Simulation summary

SrLaNiO$_{4}$(100) (I4mm), 5.7 Å slab; MACE-MPA-0 (machine-learned potential); surface energy 1.15 J/m2
cubic MgO$_{2}$(110), 3.4 Å slab; HSE; surface energy 1.39 J/m2
Hf$_{2}$Ni$_{3}$Cu$_{4}$(001) (C2/m), 6.0 Å slab; GGA-PBEsol; surface energy 1.92 J/m2
Ru$_{5}$RhPt$_{2}$(11$\bar{2}$0) (P3m1), 6.8 Å slab; DFT-LDA (remark: doubtful: it includes the strain energy of another functional's geometry); surface energy 3.54 J/m2
Lu$_{2}$ZrO$_{5}$(110) (Cmcm), 7.6 Å slab; r2SCAN+D3(BJ)-ATM; surface energy 1.05 J/m2
V$_{4}$Cr(10$\bar{1}$1) (R$\bar{3}$m), 10.3 Å slab; GGA-PBEsol; surface energy 3.15 J/m2
Pb$_{6}$Se$_{5}$(010) (C2/m), 19.0 Å slab; GGA-PBEsol; surface energy 0.39 J/m2
BaAu(100) (Pnma), 4.1 Å slab; optB88-vdW (remark: doubtful: it includes the strain energy of another functional's geometry); surface energy 0.67 J/m2
Y6PdBi2 (P-62m), (10-10) surface, 7.2 Å film; r²SCAN; surface energy 0.85 J/m2
Y$_{3}$PtAl$_{3}$Ge$_{2}$(10$\bar{1}$0) (P$\bar{6}$2m), 12.0 Å slab; MACE-MPA-0 (machine-learned potential); surface energy 1.12 J/m2
LiCNS(010) (Pnma), 3.6 Å slab; HSE; surface energy 0.03 J/m2
Ti$_{2}$CoGa$_{3}$(10$\bar{1}$0) (P6$_{3}$/mmc), 8.7 Å slab; HSE (remark: doubtful: it includes the strain energy of another functional's geometry); surface energy 1.54 J/m2